When TiNb2WCo2 (I4mm) is calculated with WC, the near-Fermi-level density of states (DOS, window half-width ≈ 0.4 eV) is 1.113 states/eV per atom.

We ran PBEsol on TaCo6Ti5 intermetallic (Cmmm, no. 65) and found that its near-Fermi-level density of states (DOS, window half-width ≈ 0.4 eV) is 1.182 states/eV per atom, its spin polarisation of the electronic states near the Fermi level is 9.98 % and its maximum local spin moment is 0.837 μ_B.

When Ti2TaMo5 intermetallic (P4_2/mmc, no. 131) is calculated with PBEsol, the near-Fermi-level density of states (DOS, window half-width ≈ 0.4 eV) is 1.017 states/eV per atom and the E − E(I4/mmm ordering) is 1.417 meV atom⁻¹.

When LaMnNP (P4/nmm, no. 129) (ferromagnetic (001) planes stacked antiferromagnetically) is calculated with TM, the near-Fermi-level density of states (DOS, window half-width ≈ 0.4 eV) is 0.347 states/eV per atom and the maximum local spin moment is 1.605 μ_B.

When Ta3Pb (I-42m) (-4.5% biaxial strain in the (110) plane, other dimensions held) is calculated with PBEsol, the near-Fermi-level density of states (DOS, window half-width ≈ 0.4 eV) is 0.647 states/eV per atom, the strain-induced change in total energy is 97.52 meV atom⁻¹ and the average in-plane stress (tensile positive) is -18.94 GPa.

When Ni12In2AlGa (I4/mmm) (-0.8% biaxial strain in the (001) plane) is calculated with PBEsol, the near-Fermi-level density of states (DOS, window half-width ≈ 0.4 eV) is 1.042 states/eV per atom, the spin polarisation of the electronic states near the Fermi level is -25.57 %, the maximum local spin moment is 0.318 μ_B, the strain-induced change in total energy is 1.014 meV atom⁻¹ and the average in-plane stress (tensile positive) is -1.566 GPa.

We ran optPBE-vdW on Y6Ru4ZnCd intermetallic (P4/mmm, no. 123) (-0.75% uniaxial deformation along [001]) and found that its near-Fermi-level density of states (DOS, window half-width ≈ 0.4 eV) is 0.641 states/eV per atom.

We ran LDA on SiNiGe (Pnma, no. 62) and found that its near-Fermi-level density of states (DOS, window half-width ≈ 0.4 eV) is 0.332 states/eV per atom.